DFT results

At the HSE06 level, NbO2 in C2/m (remark: doubtful) shows a calculated energy band gap of 0.49 eV. Experiment gives NbO2 (I41/a) a band gap of 0.88 eV.
According to HISS, monoclinic Cr3Hf2Ta3C8 (chromium hafnium tantalum carbide) in P2/m (uniaxially strained by +4.5% along [001]) has a calculated energy band gap of 0.00 eV.
According to HSE06, Ti2ZrMoTe8 in P2/m has a calculated energy band gap of 0.00 eV.
According to PBEsol, rhombohedral Co2LiIO6 in R3 has a calculated energy band gap of 0.26 eV.
At the HSE06 level, orthorhombic Mg4HgS3Se2 in Imm2 shows a calculated energy band gap of 2.81 eV.
According to r²SCAN, monoclinic UCd2O5 (uranium cadmium oxide) in C2/c (+3% (001) biaxial strain) has a calculated energy band gap of 2.20 eV.
According to HSE06, monoclinic SnCdCu2S2Se2 in Pc has a calculated energy band gap of 0.99 eV.
At the EV93 level, HfSn4Se10 in P-3m1 (-4.5% uniaxial strain along [1-100], other dimensions held) shows a calculated energy band gap of 0.38 eV.
According to rVV10, monoclinic SeO4 in C2/c (remark: not the ground state) has a calculated energy band gap of 0.19 eV.
At the HSE06 level, trigonal WV3Si2C6 in P3m1 shows a calculated energy band gap of 0.00 eV.
At the r2SCAN+rVV10 level, AuCu3-type Tl3Y shows a calculated energy band gap of 0.00 eV. In experiments on it, the band gap is 0 eV (L1_2, a metal, no gap).
At the WC level, monoclinic Al2In3PSb4 in C2 shows a calculated energy band gap of 0.45 eV.